Q: What does PBE give for Al$_{2}$N$_{4}$ScY (space group Cmmm, no. 65)?
A: The average electron effective mass is 0.25 m_0.

Task: estimate the r2SCAN+rVV10 result for CrP$_{2}$Se$_{8}$V (space group P1, no. 1).
Answer: D(E) averaged from about 0.4 eV below to about 0.4 eV above E$_{F}$ 0.153 states/eV per atom, spin polarization near the Fermi level 92.27 % and highest spin moment of any atom 2.883 μB

Task: estimate the PBE result for Zr3Ru2WSi3 (space group Amm2).
Answer: average distance from W to its 12 nearest neighbors 2.857 angstrom

Q: What does PET-OMat-S (machine-learned potential) give for In2Sc4AlN7 (space group Imm2)?
A: The cell volume per atom is 11.6 Å^3/atom.